Q: What does PBEsol give for Ba₂MgB₂O₆ (R3̄m)?
A: The ΔH_f is -2.85 eV atom⁻¹.

Q: What does OFR2 give for MgCu₅ (P6̄2m)?
A: The ΔH_f is -0.02 eV atom⁻¹.

Task: estimate the PET-OMat-S (machine-learned potential) result for Ni₃PdPt₄Pb₄ (I4mm).
Answer: ΔH_f -0.03 eV atom⁻¹

Task: estimate the r²SCAN+D4 result for C₂N₂S₃ (Pnma) (remark: doubtful: it includes the strain energy of another functional's geometry).
Answer: ΔH_f 0.35 eV atom⁻¹